Calculated properties

r2SCAN+U gives CuCr2O4 (I41/amd) an α_V/3 (r2SCAN+U, full QHA, 300 K) of 10.7 ×10⁻⁶ K⁻¹ and a percentage of the positive CTE contribution offset by negative-Grüneisen modes at 300 K (r2SCAN+U) of 0.00 %.